According to PET-OMat-S (machine-learned potential), TiRbSe2 (No. 15) has an incompressibility of 12 GPa.

According to DFT-LDA, Na3BrI2 (Cm) (P1 order) (remark: doubtful: it includes the strain energy of another functional's geometry) has a formation enthalpy of -1.51 eV atom⁻¹.